First-principles data

rev-vdW-DF2 predicts that Mo in place of one Ru atom 2.1 Å below the Al/Ru-terminated RuAl(110) surface (remark: this method missed its lab check on pure metals) has a Mo-for-Ru substitution energy vs. solid molybdenum and ruthenium of 0.19 eV and an E$_{segr}$ from a like site at 4.2 Å depth to this site (negative if exothermic) of -0.91 eV.
LAK on r2SCAN geometries gives a Zn atom (neighbours O at 1.91, 1.93, 2.07 and 2.11 Å; nearest metal Zn at 2.88 Å; 6.22 Å from the defect) at an O vacancy holding one H (charge 0; as H on metal; the missing O was bonded to 1 In, 1 Ga and 2 Zn; nearest metals Ga at 1.9 Å, Zn at 2.0 Å, Zn at 2.3 Å, In at 2.8 Å and Ga at 3.6 Å) in amorphous oxide with a metal composition of In:Ga:Zn = 1:3:6 (remark: a learned potential made the glass; it may ionize in a larger cell; this form is never the stable one in HSE06) an integrated s spin density within the atom's PAW sphere of 0.006 electrons, a p-projected spin density integrated over the atomic PAW sphere of 0.007 electrons and a d-orbital spin population in the atom's PAW sphere of 0.003 electrons.
optB86b-vdW on r2SCAN geometries gives Bi diffusion via vacancies in HfN (Fm$\bar{3}$m) (substitutional on the Hf site, paired with V_Hf) (remark: not checked against measurements; activation energies built on it missed their lab check) an E$_{m}$ (3D) of 4.64 eV and a highest saddle-point energy for solute jumps, relative to the most stable solute–vacancy pair of 1.95 eV.
r2SCAN+rVV10 predicts that a short-circuited TiN(111)/ZrO$_{2}$(001)/TiN(111) capacitor with a polar Pca2_1 film and Ti-terminated electrodes (8 cation planes thick, rock-salt TiN strained to fit the film, abrupt single-domain model, polarization counted from cubic fluorite, with 1 O added for each outermost cation at its top interface, polarized away from the top interface, planes counted from the interface that the polarization points away from) (remark: not checked against measurements) has a LDOS at E$_{F}$ (cation plane 1) of 0.021 per eV per cation, a LDOS at E$_{F}$ (cation plane 2) of 0.0015 per eV per cation, a LDOS at E$_{F}$ (cation plane 3) of 0.00012 per eV per cation, a LDOS at E$_{F}$ (cation plane 4) of 0.00010 per eV per cation, a LDOS at E$_{F}$ (cation plane 5) of 0.00050 per eV per cation and a LDOS at E$_{F}$ (cation plane 6) of 0.0070 per eV per cation.